Calculated properties

Compound  Space group  System  Method  Remark  Result
CuPSe  Pnma, #62  -  LAK  -  electronic DOS in a window of about ±0.4 eV centered on the Fermi energy 0.175 states/eV per atom
CoNi3Ga4Ge4  I-42m  -1.2% uniaxial strain along [110]  TASK  -  electronic DOS in a window of about ±0.4 eV centered on the Fermi energy 0.432 states/eV per atom
InGa2NSbAs  Cm, #8  -  r2SCAN+SOC  -  electronic DOS in a window of about ±0.4 eV centered on the Fermi energy 0.046 states/eV per atom
Nb2TiPtS8  P3m1, #156  (0001) plane strained biaxially by +1.2%  HSE12s+SOC  -  electronic DOS in a window of about ±0.4 eV centered on the Fermi energy 0.318 states/eV per atom
PdTeSe  P21/c  -0.8% uniaxial strain along [010]  DFT-LDA  -  electronic DOS in a window of about ±0.4 eV centered on the Fermi energy 0.497 states/eV per atom
CoTa4Ge  I422, #97  -  DFT (PBEsol)  -  electronic DOS in a window of about ±0.4 eV centered on the Fermi energy 0.830 states/eV per atom; Γ-point frequency of the computational cell's topmost phonon branch 290.1 cm^-1
Co2NbSi2  I4/mmm, #139  -  LDA (VWN)  -  electronic DOS in a window of about ±0.4 eV centered on the Fermi energy 0.607 states/eV per atom
NiSbAs  P21/c, #14  constrained to the IrSbAs lattice  EV93  -  electronic DOS in a window of about ±0.4 eV centered on the Fermi energy 0.520 states/eV per atom
Cu3Au3Ti2ZrHf3  Cmm2, #35  -1.2% uniaxial strain parallel to [001]  r2SCAN meta-GGA  -  electronic DOS in a window of about ±0.4 eV centered on the Fermi energy 0.517 states/eV per atom; strain energy per atom 1.035 meV/atom; σ (uniaxial, tension positive) -1.510 GPa
In2AuAgZr8  C2/m, #12  +3% biaxial (001) strain at constant perpendicular cell length  DFT (PBEsol)  -  electronic DOS in a window of about ±0.4 eV centered on the Fermi energy 0.979 states/eV per atom; half-trace of the in-plane stress tensor (compression negative) 5.606 GPa
Ag2LiPd3O6  P2/m, #10  -  DFT (PBEsol)  -  electronic DOS in a window of about ±0.4 eV centered on the Fermi energy 0.374 states/eV per atom; VRH shear modulus G 21.33 GPa; Hill Young's modulus E_H 60.51 GPa; Poisson's ratio ν_H in the Hill approximation 0.418; longitudinal wave velocity of the polycrystalline aggregate 4.630 km s⁻¹; transverse acoustic velocity v_T in polycrystalline form 1.734 km s⁻¹
In2SrBaN2  Imma, #74  -  SG4  -  electronic DOS in a window of about ±0.4 eV centered on the Fermi energy 0.217 states/eV per atom; alloy formation enthalpy from the P4/nmm parent compounds SrInN and BaInN 14.26 meV/atom
Ti2WMoS2Se6  Pmm2  +1% biaxial strain in the (010) plane  vdW-DF-cx  -  electronic DOS in a window of about ±0.4 eV centered on the Fermi energy 0.576 states/eV per atom
SnAg3Ba  Fmm2, #42  -  DFT (PBEsol)  -  electronic DOS in a window of about ±0.4 eV centered on the Fermi energy 0.436 states/eV per atom
SnNbS4  C2/m, #12  -  HSE06+D3(BJ)  -  electronic DOS in a window of about ±0.4 eV centered on the Fermi energy 0.290 states/eV per atom
Zr4Mo4Al3Ga  Amm2  +2.4% biaxial strain in the (001) plane  r2SCAN meta-GGA  -  electronic DOS in a window of about ±0.4 eV centered on the Fermi energy 0.522 states/eV per atom; half-trace of the in-plane stress tensor (compression negative) 6.808 GPa
In6P3Sb2As  C2/m, #12  -  HISS+SOC  -  electronic DOS in a window of about ±0.4 eV centered on the Fermi energy 0.340 states/eV per atom; alloy formation enthalpy from the C2/m parent compounds In2PSb and In2PAs 6.973 meV/atom
La4Ru4Si3Ge  I4mm  -  rev-vdW-DF2  -  electronic DOS in a window of about ±0.4 eV centered on the Fermi energy 0.684 states/eV per atom
PbAu2Ti3  P4/mmm, #123  -  HSE06 hybrid DFT  -  electronic DOS in a window of about ±0.4 eV centered on the Fermi energy 0.431 states/eV per atom; spin polarisation near the Fermi level 13.28 %; maximum local spin moment 1.274 μB
WPtSn2S3Se5  Pm, #6  -  DFT-LDA  -  electronic DOS in a window of about ±0.4 eV centered on the Fermi energy 0.344 states/eV per atom
VZrO4  Pc, #7  -  DFT (PBEsol)  -  electronic DOS in a window of about ±0.4 eV centered on the Fermi energy 0.345 states/eV per atom; spin polarisation near the Fermi level 93.81 %; maximum local spin moment 0.812 μB
Al2AuAgLa8  I4/mmm, #139  shear strain of +3% between the [100] and [001] directions  AM05  -  electronic DOS in a window of about ±0.4 eV centered on the Fermi energy 1.078 states/eV per atom
Ti2RuBe  P4/mmm, #123  -  r2SCAN meta-GGA  -  electronic DOS in a window of about ±0.4 eV centered on the Fermi energy 0.408 states/eV per atom
Al3Pd2Fe  P-3m1, #164  -  r2SCAN+SOC  not the ground state  electronic DOS in a window of about ±0.4 eV centered on the Fermi energy 0.408 states/eV per atom; maximum local spin moment 1.843 μB; maximum absolute m_orb over all atomic sites 0.031 μB; alloy formation enthalpy from the Pm-3m parent compounds FeAl and PdAl -17.33 meV/atom